Calculated properties

At the r²SCAN level, HfZrCo2Sb2 (Pm) shows an enthalpy of formation of -0.73 eV per atom.

According to r2SCAN+U, TlSn2MoF8 (P-1) has an enthalpy of formation of -2.45 eV per atom.

According to r²SCAN, NaGdPdO3 (C2/m) has an enthalpy of formation of -2.14 eV per atom.

At the r2SCAN+U level, Li3MgNi3O8 (P1) shows an enthalpy of formation of -1.55 eV per atom.

At the r2SCAN+rVV10 level, Tl2HfCl4F2 (C2/m) shows an enthalpy of formation of -2.29 eV per atom.

At the r²SCAN level, CaAu4Zn9 (I4/mcm) shows an enthalpy of formation of -0.31 eV per atom.

At the r2SCAN+rVV10 level, TmAgP2Se6 (P-31c) shows an enthalpy of formation of -0.67 eV per atom.

According to r²SCAN, Zr2TiNi4As4 (Pm) has an enthalpy of formation of -0.80 eV per atom.

According to r²SCAN, Mg3MnNi2 (Fd-3m) has an enthalpy of formation of -0.17 eV per atom.

According to r²SCAN, YSc3Pd2 (Pmc21) has an enthalpy of formation of -0.64 eV per atom.

At the r2SCAN+rVV10 level, InGa2Se4 (P-42m) shows an enthalpy of formation of -0.55 eV per atom.

At the r2SCAN+U level, CeCoFe2O6 (Pnn2) shows an enthalpy of formation of -2.06 eV per atom.

At the r²SCAN level, La5Ag4Zn (P4/mmm) shows an enthalpy of formation of -0.28 eV per atom.

At the r²SCAN level, Pd9AgSb2 (P4/mmm) shows an enthalpy of formation of -0.29 eV per atom.

According to r²SCAN, CuAu3Zn8 (Fmmm) has an enthalpy of formation of -0.13 eV per atom.

According to r²SCAN, TiW4Cr (C2/m) has an enthalpy of formation of 0.02 eV per atom.